Simulation summary

Formula; System; Method; Remark; LDOS at EF (cation plane 7) [per eV per cation]; LDOS at EF (cation plane 8) [per eV per cation]
MFM capacitor at V = 0 (film: Pca21 Hf0.5Zr0.5O2 (001), both electrodes: TiN (111) with N termination); 8 cation planes thick, ordered alloy, rock-salt TiN strained to fit the film, abrupt single-domain model, polarization counted from cubic fluorite, with 1/2 O added and 1/2 H added for each outermost cation at its top interface, polarized away from the top interface, planes counted from the interface that the polarization points away from; r2SCAN+rVV10; "not checked against measurements; an electrode reconstructed"; 0.00027; 0.0025